Calculated properties

Q: What does DFT-PBEsol give for Mg$_7$CuO$_8$ [R$\bar{3}$m, No. 166] (at 5 gigapascals)?
A: The net magnetization is 0.06 Bohr magnetons per atom.

Q: What does HISS give for MgNi2O3 [Cmmm] (on the lattice of MgCu2O3) (remark: doubtful: the run may have ended in a false, metastable or unconverged electronic or spin state)?
A: The net magnetization is 0.00 Bohr magnetons per atom.

Q: What does DFT-r2SCAN give for UNi$_2$Ge$_2$ [I4/mmm, No. 139]?
A: The net magnetization is 0.06 Bohr magnetons per atom.

Task: estimate the mBJ result for CuMnO$_2$ [P$\bar{1}$, No. 2] (+2% uniaxial deformation along [100]).
Answer: net magnetization 0.00 Bohr magnetons per atom

Q: What does DFT-HSE06 give for MnFe$_4$Co$_2$Pd [I4/mmm, No. 139]?
A: The net magnetization is 2.52 Bohr magnetons per atom.

Q: What does DFT (LDA) give for MnCo [Pm$\bar{3}$m, No. 221] (+1.5% uniaxial deformation along [001])?
A: The net magnetization is 1.95 Bohr magnetons per atom.

Task: estimate the DFT-PBEsol result for IrCo$_2$NiAl$_4$ [R$\bar{3}$m, No. 166].
Answer: net magnetization 0.16 Bohr magnetons per atom

Task: estimate the DFT-PBEsol result for MnFeCo$_{20}$Ni$_2$ [Amm2, No. 38] (remark: doubtful).
Answer: net magnetization 1.29 Bohr magnetons per atom

Task: estimate the PBEsol+SOC result for MnAl [P4/mmm, No. 123] (uniaxial ε_[001] = -2.25%, ε$_⊥$ = 0).
Answer: net magnetization 1.11 Bohr magnetons per atom

Q: What does optB88-vdW give for Ti$_4$CoCu$_8$Al$_3$ [P4/mmm, No. 123] (at 12 gigapascals)?
A: The net magnetization is 0.20 Bohr magnetons per atom.

Task: estimate the DFT-r2SCAN result for Ta3NbCo8Ga4 [Pm-3m] (spins alternating (001) planes).
Answer: net magnetization 0.00 Bohr magnetons per atom

Task: estimate the rVV10 result for MnPt$_5$Zn$_4$ [P4/mmm, No. 123].
Answer: net magnetization 0.43 Bohr magnetons per atom

Task: estimate the M06-SX result for Ba$_3$Fe$_2$PbO$_9$ [P$\bar{3}$m1, No. 164] (remark: not the ground state).
Answer: net magnetization 0.53 Bohr magnetons per atom

Q: What does DFT-r2SCAN give for NpRh$_2$Si$_2$ [I4/mmm, No. 139]?
A: The net magnetization is 0.86 Bohr magnetons per atom.

Task: estimate the DFT (LDA) result for MnB$_2$ [P6/mmm, No. 191] (+1.2% uniaxial deformation along [0001]).
Answer: net magnetization 0.00 Bohr magnetons per atom
Measurements on unstrained MnB2 (P6/mmm) find a saturation moment per atom of 0.19 μB (per Mn atom, corrected for Mn3B4 impurity).

Task: estimate the TM result for RhCo$_2$Ir$_2$Al$_5$ [P4/mmm, No. 123].
Answer: net magnetization 0.07 Bohr magnetons per atom